crystal & symmetry & system & functional & remark & result & expt. \\
\hline
double S vacancy on adjacent sites of one atomic plane in an isolated puckered SnS monolayer & - & - & HSE06 & the same atoms are lower as another defect; an unsure charge correction; such values missed their lab check & transition level ε(0/2+) measured from the VBM 0.84 eV; transition level ε(0/2+) measured down from the CBM 1.39 eV; absolute (+2/0) transition level (vacuum level = 0) -4.37 eV & - \\
monoclinic InGaZnO4 (IGZO) & #10 & technetium-for-gallium substitution, cation-ordered cell, minimum-energy defect configuration for every charge state & HSE06 & not checked against measurements & transition level ε(+/2+) measured from the VBM 2.08 eV; pressure derivative of the (+2/+1) level position above the valence-band maximum -16 meV/GPa; pressure derivative of the (+2/+1) level depth below the conduction-band minimum 39 meV/GPa & - \\
ferroelectric orthorhombic hafnium(IV) oxide & - & F–vacancy complex (F$_{\mathrm{O}}$–V$_{\mathrm{Hf}}$), charge-state-specific ground-state geometry & HSE06 & its two charges lie on unlike sites or axes; not checked against measurements & transition level ε(3-/-) measured from the VBM 1.74 eV; pressure derivative of the (-1/-3) level position above the valence-band maximum 9 meV/GPa; pressure derivative of the (-1/-3) level depth below the conduction-band minimum 0 meV/GPa & - \\
β-gallium sesquioxide & - & Li dopant on a Ga site (Li$_{\mathrm{Ga}}$), 4i Wyckoff site, 4 O neighbours, mean distance 1.85 Å & HSE06 & a lower state may be missing; the host's gap may be too narrow & transition level ε(2-/-) measured from the VBM 1.75 eV; transition level ε(2-/-) measured down from the CBM 2.48 eV & - \\
2H-MoTe2 & P63/mmc & interstitial C & G₀W₀@r2SCAN + r2SCAN+rVV10 relaxation energies & a lower state may be missing; a charge may not be stable; not converged with the cell's size; not checked against measurements & transition level ε(+/2+) measured from the VBM 0.20 eV; transition level ε(0/+) measured from the VBM 0.22 eV & - \\
alpha-gallium mononitride & - & Fe dopant on a Ga site (Fe$_{\mathrm{Ga}}$), net magnetization 5 μB (q = 0), 4 μB (q = -1) & HISS & this level is far from its measurements; this method missed its lab check & transition level ε(-/0) measured from the VBM 2.76 eV; transition level ε(-/0) measured down from the CBM 1.29 eV & GaN (P63mc): defect level below the conduction band = 0.5 eV (for Fe, acceptor-like trap, approximate), defect level below the conduction band = 0.58 eV (for Fe, acceptor, Ga site, electron trap E3, DLTS) \\
cassiterite (tin(IV) oxide) & - & P dopant on a Sn site (P$_{\mathrm{Sn}}$) & r2SCAN with HSE06 band edges + a hydrogenic model with r2SCAN's band mass & the host's gap may be too narrow; this method missed its lab check & transition level ε(0/+) measured from the VBM 2.83 eV; transition level ε(0/+) measured down from the CBM 0.02 eV & - \\
zinc blende ZnSe & No. 216 & Cl dopant on a Se site (Cl$_{\mathrm{Se}}$) & r2SCAN with HSE06 band edges + a hydrogenic model with r2SCAN's band mass & the host's gap may be too narrow; this method missed its lab check & transition level ε(0/+) measured from the VBM 2.40 eV; transition level ε(0/+) measured down from the CBM 0.02 eV & ZnSe (F-43m): defect level below the conduction band = 26.9 meV (for Cl, donor, Se site) \\
w-aluminium nitride & - & Si dopant on a N site (Si$_{\mathrm{N}}$), net magnetization 1 μB (q = 0), 0 μB (q = -1) & r2SCAN & this method missed its lab check & transition level ε(-/0) measured from the VBM 2.44 eV; transition level ε(-/0) measured down from the CBM 2.47 eV & - \\
β-trisilicon tetranitride & No. 176 & Ge dopant on a Si site (Ge$_{\mathrm{Si}}$), charge-state-specific ground-state geometry & r2SCAN & not checked against measurements & transition level ε(2-/0) measured from the VBM 4.01 eV; pressure derivative of the (0/-2) level position above the valence-band maximum 8 meV/GPa; pressure derivative of the (0/-2) level depth below the conduction-band minimum 6 meV/GPa & - \\
Bi monovacancy in a free-standing BiOCl monolayer & - & - & dielectric-dependent range-separated hybrid r2SCAN & the same atoms are lower as another defect; such values missed their lab check & transition level ε(-/0) measured from the VBM 1.29 eV; transition level ε(-/0) measured down from the CBM 3.64 eV; absolute (0/-1) transition level (vacuum level = 0) -7.52 eV & - \\
trigonal tellurium & - & Li interstitial (Li$_{\mathrm{i}}$) & HSE06 + a hydrogenic model with r2SCAN's band mass & an unsure finite-size correction; a lower state may be missing; spin-orbit coupling matters here, and is left out; this method missed its lab check & transition level ε(0/+) measured from the VBM 0.72 eV; transition level ε(0/+) measured down from the CBM 0.00 eV & - \\
P_S defect in a free-standing 1T-SnS$_2$ monolayer & - & - & HSE06 & one charge is never the lowest in HSE06 (negative U); such values missed their lab check & transition level ε(0/+) measured from the VBM 1.35 eV; transition level ε(0/+) measured down from the CBM 1.17 eV; absolute (+1/0) transition level (vacuum level = 0) -6.09 eV; transition level ε(-/0) measured from the VBM 1.33 eV; transition level ε(-/0) measured down from the CBM 1.19 eV; absolute (0/-1) transition level (vacuum level = 0) -6.11 eV & - \\
B$_4$C (tetraboron carbide) & No. 8 & W interstitial (W$_{\mathrm{i}}$) & DD-RSH-CAM & a lower state may be missing; spin-orbit coupling matters here, and is left out; less sure for a partly filled d or f shell; a charge may not be stable; this method missed its lab check & transition level ε(+/2+) measured from the VBM 1.60 eV; transition level ε(+/2+) measured down from the CBM 2.41 eV; transition level ε(0/+) measured from the VBM 1.66 eV; transition level ε(0/+) measured down from the CBM 2.36 eV; transition level ε(3-/2-) measured from the VBM 3.79 eV; transition level ε(3-/2-) measured down from the CBM 0.22 eV & - \\
rhombohedral LaAlO3 & R-3c & vacancy of Al next to a vacancy of O, in its lowest form at each charge & HSE06 & not checked against measurements & transition level ε(3-/2-) measured from the VBM 4.70 eV & - \\
quartz (silicon(IV) oxide) & No. 154 & Pd dopant on a Si site (Pd$_{\mathrm{Si}}$), net magnetization 0 μB (q = -2), 1 μB (q = -3) & HSE06 & an unsure charge correction; a lower state was found & transition level ε(3-/2-) measured from the VBM 7.72 eV; transition level ε(3-/2-) measured down from the CBM 0.10 eV & - \\